Calculated properties

| compound | space group | system | functional | remark | phononic thermal conductivity k_ph at 200 K [W/mK] | phononic thermal conductivity k_ph at 400 K [W/mK] | phononic thermal conductivity k_ph at 600 K [W/mK] |
|---|---|---|---|---|---|---|---|
| zinc-blende BP | #216 | Ga_{B}, neutral, 1e20 defects/cm³ | HSE06 (partly with r2SCAN force constants) + T-matrix and Boltzmann transport | the same calculation in r2SCAN missed its lab check | 283 | 137 | 97.8 |
| AlAs | - | Sb_{Al}, neutral, 1e20 defects/cm³ | PBEsol (partly with r2SCAN force constants) + T-matrix and Boltzmann transport | the same calculation in r2SCAN missed its lab check; from a small supercell, whose images affect the defect strongly | 26.5 | 17.0 | 12.5 |
| 3C-CSi | #216 | Fe_{C}, charge +1, 1 unpaired electron, Fe relaxed off the site, like an interstitial beside a vacancy, no free-carrier scattering, 1e20 defects/cm³ | HSE06 (partly with r2SCAN force constants) + T-matrix and Boltzmann transport | the same calculation in r2SCAN missed its lab check on dopants that give free carriers; the defect's scattering is probably a little low; leaves out scattering by the defect's spin or reorientation; may not be converged in the phonon mesh; from a small supercell, whose images affect the defect strongly | 240 | 145 | 108 |
| AsGa | - | Ni_{i}, neutral, 1e20 defects/cm³ | HSE06 (partly with r2SCAN force constants) + T-matrix and Boltzmann transport | the same calculation in r2SCAN missed its lab check | 38.6 | 21.6 | 15.1 |
| OZn | - | C_{Zn}, charge +2, C relaxed off the site, no free-carrier scattering, 1e20 defects/cm³, averaged over directions | r2SCAN + T-matrix and Boltzmann transport | this method missed its lab check on dopants that give free carriers; the defect's scattering is probably a little low; rough, as an atom is too loosely held to be harmonic | 20.3 | 13.2 | 9.85 |
| GaN | - | Be_{Ga}, charge -1, no free-carrier scattering, 1e20 defects/cm³, averaged over directions | PBEsol (partly with r2SCAN force constants) + T-matrix and Boltzmann transport | the same calculation in r2SCAN missed its lab check on dopants that give free carriers; the defect's scattering is probably a little low | 240 | 112 | 74.7 |
| Si | - | Sc_{Si}, charge +1, Sc relaxed off the site, no free-carrier scattering, 1e20 defects/cm³ | r2SCAN + T-matrix and Boltzmann transport | this method missed its lab check on dopants that give free carriers; rough, as its electronic state depends on the k-points; rough, as an atom is too loosely held to be harmonic; sensitive to a small gap between the defect's levels | 75.1 | 45.0 | 33.6 |
| corundum-type Ga2O3 | - | Na_{Ga}, charge -2, no free-carrier scattering, 1e20 defects/cm³, averaged over directions | HSE06 (partly with r2SCAN force constants) + T-matrix and Boltzmann transport | the same calculation in r2SCAN missed its lab check on dopants that give free carriers; the defect's scattering is probably a little low | 22.2 | 10.0 | 6.69 |
| MgO | - | N_{O}, neutral, 1 unpaired electron, 1e20 defects/cm³ | r2SCAN + T-matrix and Boltzmann transport | this method missed its lab check; leaves out scattering by the defect's spin or reorientation; the change in the bonds probably reaches beyond the atoms calculated | 65.5 | 33.2 | 21.6 |
| AlN | - | C_{Al}, charge -1, C relaxed off the site, no free-carrier scattering, 1e20 defects/cm³, averaged over directions | r2SCAN + T-matrix and Boltzmann transport | this method missed its lab check on dopants that give free carriers; the defect's scattering is probably a little low | 291 | 135 | 92.1 |
| GaP | - | Sn_{P}, charge -1, no free-carrier scattering, 1e20 defects/cm³ | HSE06 (partly with r2SCAN force constants) + T-matrix and Boltzmann transport | the same calculation in r2SCAN missed its lab check on dopants that give free carriers; the defect's scattering is probably a little low | 59.3 | 32.2 | 22.8 |
| alpha-Al2O3 | #167 | Si_{i}, charge +4, no free-carrier scattering, 1e20 defects/cm³, averaged over directions | r2SCAN + T-matrix and Boltzmann transport | this method missed its lab check on dopants that give free carriers; the defect's scattering is probably a little low | 46.3 | 21.0 | 14.5 |